[r2SCAN meta-GGA] Y3Au4Ga7 (space group C2/m): interband ε2 (0.5 eV) = 75, interband ε2 (0.75 eV) = 60, interband ε2 (1 eV) = 51, interband ε2 (1.25 eV) = 47, interband ε2 (1.5 eV) = 35, interband ε2 (2 eV) = 22
[r2SCAN meta-GGA] Pd₁₂Bi₃Te (space group P4/mmm): interband ε2 (0.5 eV) = 73, interband ε2 (0.75 eV) = 32, interband ε2 (1 eV) = 26, interband ε2 (1.25 eV) = 21, interband ε2 (1.5 eV) = 28, interband ε2 (2 eV) = 34
[r2SCAN meta-GGA] MgZr4C2Bi (space group P-6m2): interband ε2 (3 eV) = 10, interband ε2 (5 eV) = 11
[r2SCAN meta-GGA] Tb2OsB6 (space group Pbam): interband ε2 (3 eV) = 14, interband ε2 (5 eV) = 10
[r2SCAN+rVV10] AuTe₂Br (space group Cm): interband ε2 (0.5 eV) = 0.54, interband ε2 (0.75 eV) = 5.2, interband ε2 (1 eV) = 10, interband ε2 (1.25 eV) = 13, interband ε2 (1.5 eV) = 19, interband ε2 (2 eV) = 18
[r2SCAN meta-GGA] Nb₆ZnSn (space group Cmmm): interband ε2 (0.5 eV) = 62, interband ε2 (0.75 eV) = 52, interband ε2 (1 eV) = 49, interband ε2 (1.25 eV) = 43, interband ε2 (1.5 eV) = 38, interband ε2 (2 eV) = 31
[r2SCAN meta-GGA] Sr₃LaPt₈ (space group R3m): interband ε2 (0.5 eV) = 39, interband ε2 (0.75 eV) = 24, interband ε2 (1 eV) = 28, interband ε2 (1.25 eV) = 24, interband ε2 (1.5 eV) = 29, interband ε2 (2 eV) = 21
[r2SCAN meta-GGA] ZrPt₃ (space group P6₃/mmc): interband ε2 (3 eV) = 28, interband ε2 (5 eV) = 12
[r2SCAN meta-GGA] TaNbAu2 (space group Pmma): interband ε2 (3 eV) = 16, interband ε2 (5 eV) = 11
[r2SCAN meta-GGA] CoPd₂Pt (space group P4mm): interband ε2 (0.5 eV) = 83, interband ε2 (0.75 eV) = 58, interband ε2 (1 eV) = 48, interband ε2 (1.25 eV) = 43, interband ε2 (1.5 eV) = 32, interband ε2 (2 eV) = 21
[r2SCAN meta-GGA] GdRu2Ge2 (space group I4/mmm): interband ε2 (0.5 eV) = 27, interband ε2 (0.75 eV) = 25, interband ε2 (1 eV) = 18, interband ε2 (1.25 eV) = 12, interband ε2 (1.5 eV) = 12, interband ε2 (2 eV) = 16
[r2SCAN meta-GGA] YNi3Zn2 (space group Cmmm): interband ε2 (3 eV) = 9.4, interband ε2 (5 eV) = 5.2
[r2SCAN meta-GGA] MoMn₅ (space group F4̄3m): interband ε2 (0.5 eV) = 79, interband ε2 (0.75 eV) = 53, interband ε2 (1 eV) = 55, interband ε2 (1.25 eV) = 47, interband ε2 (1.5 eV) = 46, interband ε2 (2 eV) = 38
[r2SCAN meta-GGA] Nb2RhIr5 (space group Pbam): interband ε2 (3 eV) = 40, interband ε2 (5 eV) = 12
[r2SCAN meta-GGA] CaSc3Zn4 (space group P4/mmm): interband ε2 (0.5 eV) = 42, interband ε2 (0.75 eV) = 28, interband ε2 (1 eV) = 13, interband ε2 (1.25 eV) = 12, interband ε2 (1.5 eV) = 15, interband ε2 (2 eV) = 15
[r2SCAN meta-GGA] Li₃Zn₂Sn₄ (space group P6₃/mmc): interband ε2 (0.5 eV) = 42, interband ε2 (0.75 eV) = 20, interband ε2 (1 eV) = 16, interband ε2 (1.25 eV) = 14, interband ε2 (1.5 eV) = 11, interband ε2 (2 eV) = 15
[r2SCAN meta-GGA] LaCoNiAs₂ (space group P4/nmm): interband ε2 (0.5 eV) = 56, interband ε2 (0.75 eV) = 37, interband ε2 (1 eV) = 23, interband ε2 (1.25 eV) = 18, interband ε2 (1.5 eV) = 16, interband ε2 (2 eV) = 14
[r2SCAN meta-GGA] Ca2Pd4Al3 (space group Cmce): interband ε2 (3 eV) = 7.5, interband ε2 (5 eV) = 5.2
[r2SCAN meta-GGA] CaCo₂AsP (space group I4mm): interband ε2 (3 eV) = 8.8, interband ε2 (5 eV) = 7.5
[r2SCAN meta-GGA] Ir3PdAl4 (space group P4/mmm): interband ε2 (0.5 eV) = 108, interband ε2 (0.75 eV) = 43, interband ε2 (1 eV) = 26, interband ε2 (1.25 eV) = 14, interband ε2 (1.5 eV) = 14, interband ε2 (2 eV) = 11
[r2SCAN+rVV10] AgRhTe₄ (space group P2/m): interband ε2 (0.5 eV) = 28, interband ε2 (0.75 eV) = 38, interband ε2 (1 eV) = 32, interband ε2 (1.25 eV) = 24, interband ε2 (1.5 eV) = 24, interband ε2 (2 eV) = 20
[r2SCAN meta-GGA] EuO (space group Fm-3m): interband ε2 (3 eV) = 2.4, interband ε2 (5 eV) = 1.8
[r2SCAN meta-GGA] Mg₃Pd₂Zn₂Ga₄ (space group P3̄m1): interband ε2 (3 eV) = 12, interband ε2 (5 eV) = 4.2
[r2SCAN meta-GGA] Rh₅IrPd₂ (space group I4/mmm): interband ε2 (0.5 eV) = 274, interband ε2 (0.75 eV) = 142, interband ε2 (1 eV) = 79, interband ε2 (1.25 eV) = 51, interband ε2 (1.5 eV) = 41, interband ε2 (2 eV) = 27